[r2SCAN+rVV10] Ag_5/θ-TaN(0001)-Ta (clean surface, Ta-terminated), unreacted with the surface (remark: this method missed its lab check; the slab's magnetism may be an artefact): energy of the heaped or upright form less the flat-lying form = 1.19 eV
[PBEsol] a 5-atom Au cluster on bare TiC(100), unreacted with the surface (remark: the same calculation in r2SCAN+rVV10 missed its lab check): energy of the heaped or upright form less the flat-lying form = -0.43 eV
[rev-vdW-DF2] a 3-atom Sb cluster on monolayer WS2, unreacted with the surface (remark: the same calculation in r2SCAN+rVV10 missed its lab check; a much lower form may have been missed; the heaped form may be barely stable, or a saddle): energy of the heaped or upright form less the flat-lying form = 1.22 eV
[HSE06+D3(BJ)//r2SCAN+rVV10] Pt_2 cluster on monolayer MoS2, unreacted with the surface (remark: the same calculation in r2SCAN+rVV10 missed its lab check): energy of the heaped or upright form less the flat-lying form = 1.10 eV
[PBEsol] Au_5 supported on hydroxylated α-Al2O3 (0001) with 15.3 bridging OH/nm², unreacted with the surface (remark: the same calculation in r2SCAN+rVV10 missed its lab check; a larger cell may hold a lower, longer shape; the flat form isn't level): energy of the heaped or upright form less the flat-lying form = -0.56 eV
[PBEsol] 2-atom Cu cluster on TiN(111) capped by 1 ML F occupying the N sites of the following layer, unreacted with the surface (remark: the same calculation in r2SCAN+rVV10 missed its lab check; an idealized termination): energy of the heaped or upright form less the flat-lying form = -0.24 eV
[r2SCAN+rVV10] Co_5/α-cristobalite SiO2(101), F coverage 4.9 per nm², unreacted with the surface (remark: this method missed its lab check; rests on an intact structure that is metastable against reacting with the surface; the flat form isn't level): energy of the heaped or upright form less the flat-lying form = -1.38 eV
[rev-vdW-DF2] a 4-atom Ru cluster on bare wurtzite ZnO(10-10), unreacted with the surface (remark: the same calculation in r2SCAN+rVV10 missed its lab check; its magnetic state differs between methods): energy of the heaped or upright form less the flat-lying form = 0.49 eV
[r2SCAN+rVV10] 5-atom copper nucleus on the clean ZrN(100) surface, unreacted with the surface (remark: this method missed its lab check; the flat form isn't level): energy of the heaped or upright form less the flat-lying form = -0.21 eV
[HSE06+D3(BJ)//r2SCAN+rVV10] 2-atom Cu cluster on bare Si0.5Ge0.5(100), with buckled dimers (p(2×2)), unreacted with the surface (remark: the same calculation in r2SCAN+rVV10 missed its lab check; an atom lies within the surface; the program warned about an electronic state): energy of the heaped or upright form less the flat-lying form = 0.10 eV
[rev-vdW-DF2] a 5-atom Mo cluster on bare rutile TiO2(110), unreacted with the surface (remark: the same calculation in r2SCAN+rVV10 missed its lab check; depends on the slab's thickness; the flat form isn't level): energy of the heaped or upright form less the flat-lying form = -1.57 eV
[r2SCAN+rVV10] cluster of 5 nickel atoms on an octahedrally coordinated (1T) HfS2 monolayer, unreacted with the surface (remark: this method missed its lab check; rests on an intact structure that is metastable against reacting with the surface): energy of the heaped or upright form less the flat-lying form = 1.81 eV
[RPBE] 3-atom copper nucleus on the clean RuAl(110) surface, unreacted with the surface (remark: the same calculation in r2SCAN+rVV10 missed its lab check): energy of the heaped or upright form less the flat-lying form = 0.97 eV
[rev-vdW-DF2] 6-atom titanium nucleus on the clean GaN(10-10) surface, unreacted with the surface (remark: the same calculation in r2SCAN+rVV10 missed its lab check; a larger cell may hold a lower, longer shape; rests on an intact structure that is metastable against reacting with the surface): energy of the heaped or upright form less the flat-lying form = -0.37 eV
[r2SCAN+rVV10] 6-atom zinc nucleus on the clean AlN(10-10) surface, unreacted with the surface (remark: this method missed its lab check; a larger cell may hold a lower, longer shape): energy of the heaped or upright form less the flat-lying form = -0.02 eV
[HSE06+D3(BJ)//r2SCAN+rVV10] 6-atom Sb cluster on CH3-covered Si(111) with full coverage of one CH3 on each top-layer Si atom, unreacted with the surface (remark: the same calculation in r2SCAN+rVV10 missed its lab check): energy of the heaped or upright form less the flat-lying form = -2.09 eV